First-principles data

The S_N defect in monoclinic ordered Sc0.125Al0.875N (Cm) (ordered alloy, Wyckoff position 2a, coordinated by 4 Al at an average distance of 1.94 Å, chemical potentials referenced to the elemental phases) was studied in HSE06 (remark: a lower state may be missing; not checked against measurements), where its defect formation enthalpy with the Fermi energy at midgap equals 0.89 eV, its defect charge state q (E_F at midgap) equals 1 e and its formation energy at the VBM for charge state +1 equals -1.80 eV.

Within rev-vdW-DF2 with HSE06 band edges, the Pb_Si defect in 4H-silicon carbide (P63mc) (2b site, 4 C neighbours, mean distance 1.89 Å, μ_i = μ_i(elemental phase)) (remark: not converged with the cell's size; not checked against measurements) is found to have a defect formation enthalpy with the Fermi energy at midgap of 5.01 eV and a defect charge state q (E_F at midgap) of 0.00 e.